Calculated properties

Within HSE06, CaMgZnAs2 (space group P3m1) is found to have a heat of formation of -0.93 eV/atom.
Within r2SCAN, ZrAs (space group Fm-3m) is found to have a heat of formation of -1.27 eV/atom.
Within r2SCAN+rVV10, Hg3As4O12I2 (space group C2/m) is found to have a heat of formation of -1.06 eV/atom.
DyY3S6 (space group #11) was studied in r2SCAN+rVV10, where its heat of formation equals -2.42 eV/atom.
Sn3O2F2 (space group P21/m) was studied in r2SCAN+rVV10, where its heat of formation equals -1.82 eV/atom.
Hf3Ni2Si (space group #63) was studied in r2SCAN, where its heat of formation equals -0.61 eV/atom.
Ta3C2S2 (space group P3m1) was studied in r2SCAN, where its heat of formation equals -0.90 eV/atom.
SrZnPF (space group #129) was studied in r2SCAN+rVV10, where its heat of formation equals -2.15 eV/atom.
Fe3Ge (space group Fm-3m) was studied in r2SCAN, where its heat of formation equals -0.01 eV/atom.
Within HSE06, IrTaO4 (space group #15) is found to have a heat of formation of -1.96 eV/atom.
silver bismuth disulfide (space group #166) was studied in r2SCAN+rVV10, where its heat of formation equals -0.27 eV/atom. As measured, AgBiS2 (phase not stated) has a formation enthalpy of -118.6 kJ/mol (298 K, EMF).
Ta4WC5 (space group I4/m) was studied in r2SCAN, where its heat of formation equals -0.49 eV/atom.
Within r2SCAN, LiCa3ErO5 (space group #5) is found to have a heat of formation of -3.19 eV/atom.
Within r2SCAN, HgCdGeSiP4 (space group I-4) is found to have a heat of formation of -0.15 eV/atom.
Sc2PtIn (space group #225) was studied in r2SCAN, where its heat of formation equals -0.85 eV/atom.
Li2CuNbS4 (space group #111) was studied in r2SCAN, where its heat of formation equals -1.11 eV/atom.
NaScPd2 (space group #225) was studied in r2SCAN, where its heat of formation equals -0.48 eV/atom.
Pd2SbTe6 (space group #148) was studied in r2SCAN+rVV10, where its heat of formation equals -0.24 eV/atom.
NaSr4CuSb2Te2 (space group Pmmn) was studied in r2SCAN+rVV10, where its heat of formation equals -1.32 eV/atom.
CsCdZn3Ga3Al2Te3Se9 (space group #1) was studied in r2SCAN+rVV10, where its heat of formation equals -0.83 eV/atom.
GeN (space group #156) was studied in r2SCAN, where its heat of formation equals 0.05 eV/atom.
Within r2SCAN+rVV10, Sr2Pb4(OH)2S5 (space group #166) is found to have a heat of formation of -1.33 eV/atom.
Ti2TaMoC4 (space group #194) was studied in r2SCAN, where its heat of formation equals -0.74 eV/atom.
Within optB86b-vdW, Mg2IrSi (space group R3m) is found to have a heat of formation of -0.46 eV/atom.